compound, system, functional, remark, stable charge across the gap of Si0.75Ge0.25 [e]
B on Si's site with added H near the interface of pseudomorphic Si0.75Ge0.25 on Si(001), "depth in Si₀.₇₅Ge₀.₂₅ = 0.7 Å, relative to interface 1", r²SCAN, one site in one model; shallow levels aren't counted, 0.00